First-principles data

α-cristobalite SiO2(101) slab bearing 4.9 NH2 per square nanometer of surface, band of the symmetric N-H stretch of weakly hydrogen-bonded NH2 bonded to Si (the lower in wavenumber of 2 such; 4 modes per cell), simulation cell of 1.6 nm² | rev-vdW-DF2 (remark: such values missed their lab check in r2SCAN+rVV10; one of several forms of this termination) | intensity-weighted band centre (harmonic): 3305 cm⁻¹
Si(100)-(2×1), with one H on each dimer atom, band of the rock of CH3 bonded to N (the 2nd highest in wavenumber of 3 such; 2 modes per cell) at the reacting site after the step Si-H* + HfCp(NMe2)3 → Si-Hf(C5H5)(NMe2)2* + HNMe2, 1.2 nm² cell | rev-vdW-DF2 (remark: the product may have lower forms) | intensity-weighted band centre (harmonic): 1110 cm⁻¹